DFT results

## Bi diffusion along the Σ9 (221)[1-10] STGB in fcc Cu
r2SCAN results
remark: this method missed its lab check
Em of the substitutional Bi–Cu vacancy pair along [1-10]: 1.11 eV
energy barrier for Bi interstitial or interstitialcy migration along [11-4]: 0.71 eV